DFT results

We ran a mean-field microkinetic model on r2SCAN+rVV10//rev-vdW-DF2 (worse than guessing on published processes) on Mo thermal ALD on Mo(111) with MoOCl4 as the precursor and CH3OH as the co-reactant (doses: 10 Pa for 2 s then 100 Pa for 10 s, with 5 s purges) (remark: this model missed its lab check; saturation is unsure, as dense layers rebuild the surface; etching; that may be false, as this functional puts deposition too far uphill) and found that its net Mo gain per ALD cycle at a substrate temperature of 400 °C is -1.7 atoms/nm².